rev-vdW-DF2 gives CH$_{3}$ adsorbed on the Ru/Si-terminated (110) facet of RuSi with CsCl-type structure at an Cl precoverage of 7.2 per nm² (slab area 0.97 × 10⁻¹⁴ cm² per cell) (remark: the surface itself rearranges; the layer rearranges into a higher form than its reference, and a lower one may exist) a nearest-neighbour C_ads–Si_surf distance of 1.90 angstrom and an intra-adsorbate C–H bond length of 1.10 angstrom. rev-vdW-DF2 predicts that Cp adsorbed on Ni-terminated δ-Ni2Si(100) (axes b < a < c) precovered with 15.3 Si per nm² (1.05 nm² cell) has a nearest-neighbour C_ads–Si_surf distance of 1.94 angstrom and a longest C-C bond length in the adsorbate of 1.58 angstrom. rev-vdW-DF2 gives CH$_{2}$ adsorbed on Si-terminated NiSi$_{2}$(111) with 15.6 × 10¹⁴ atoms/cm² of predeposited Si (slab area 1.15 × 10⁻¹⁴ cm² per cell) (remark: the surface itself rearranges; an adsorbed state may be short-lived) a nearest-neighbour C_ads–Si_surf distance of 1.91 angstrom and an intra-adsorbate C–H bond length of 1.10 angstrom. rev-vdW-DF2 predicts that CH$_{3}$CHCH$_{2}$ adsorbed on an IrSi(011) slab (axes b < a < c), Si-terminated and precovered with 15.3 Si per nm² (slab area 1.57 × 10⁻¹⁴ cm² per cell) (remark: the surface itself rearranges; the layer is metastable) has a nearest-neighbour C_ads–Si_surf distance of 1.90 angstrom, an intra-adsorbate C–H bond length of 1.10 angstrom and a longest C-C bond length in the adsorbate of 1.55 angstrom.